DFT results

Compound  Space group  System  expt.  Functional  Result
zinc-blende GaAs  F-43m  -  bulk modulus 76 GPa (polycrystal, 298 K)  PET-MAD-S 1.6 (machine-learned potential)  bulk modulus 63 GPa
K2GeF6  P-3m1, no. 164  [0001] axis strained by +1%, remaining dimensions unchanged  -  DFT (PBEsol)  mean distance to the nearest neighbour 2.047 Å; shortest distance from F to its first shell of neighbours 1.820 Å; longest distance from F to its first shell of neighbours 1.820 Å